When a polar o-phase (Pca21) Hf0.5Zr0.5O2 (001) film with 2 layers of metal ions and vacuum on both sides (polar axis c, Hf and Zr in alternate planes, with 2 H2O taken up on each face and 1 × (H⁺ taken off on the positive face and H⁺ added on the negative face) per 26 Å² cell) is calculated with r²SCAN+rVV10 (remark: not checked against measurements), the polar displacement in the film's middle as a share of the bulk's (along the bulk's direction) is 111 %, the polar displacement of the cations relative to the anions in the film's middle (in-plane magnitude) is 0.028 Å and the polar displacement of the cations relative to the anions in the film's middle (toward the positive face) is 0.321 Å. When a polar o-phase (Pca21) ZrO2 (111) film with 5 layers of metal ions and vacuum on both sides (polar axis c, with 2 H2O taken up on each face per 46 Å² cell) is calculated with r²SCAN+rVV10 (remark: not checked against measurements; it may have no barrier to the lower form; only metastable), the polar displacement in the film's middle as a share of the bulk's (along the bulk's direction) is 66 %, the polar displacement of the cations relative to the anions in the film's middle (in-plane magnitude) is 0.194 Å and the polar displacement of the cations relative to the anions in the film's middle (toward the positive face) is 0.058 Å. We ran r²SCAN+rVV10 on a free-standing (001) film of 8 cation layers cut from polar orthorhombic (Pca21) HfO2 (polar axis c, with 1 × (OH⁻ added on the positive face and H⁺ added on the negative face) per 26 Å² cell) (remark: not checked against measurements) and found that its polar displacement in the film's middle as a share of the bulk's (along the bulk's direction) is 109 %, its polar displacement of the cations relative to the anions in the film's middle (in-plane magnitude) is 0.004 Å and its polar displacement of the cations relative to the anions in the film's middle (toward the positive face) is 0.313 Å. We ran r²SCAN+rVV10 on a free-standing (11-20) film of 10 cation layers cut from wurtzite (P63mc) AlN (with 1 HCl taken up on each face per 27 Å² cell) (remark: not checked against measurements) and found that its polar displacement in the film's middle as a share of the bulk's (along the bulk's direction) is 100 %, its polar displacement of the cations relative to the anions in the film's middle (in-plane magnitude) is 0.587 Å and its polar displacement of the cations relative to the anions in the film's middle (out-of-plane magnitude) is 0.000 Å.